## Sr2ZrTiO6 (P4/mmm)
PBE0 results
calculated smallest direct gap: 4.777 eV